## TaFeRhZn [F-43m], (110) surface, 8.5 Å film
r²SCAN results
calculated E_g: 0.00 eV

## PdNi3In6 [P3m1], (11-20) surface, 8.8 Å film
r2SCAN+rVV10 results
work function Φ: 4.46 eV